At the GGA-PBE level, the Co-Ag-Pd compound Co4Ag3Pd [R-3m, #166] (remark: doubtful: it includes the strain energy of another functional's geometry) shows an enthalpy of mixing ΔH_mix from the R-3m end members CoAg and CoPd of 8.948 meV/atom.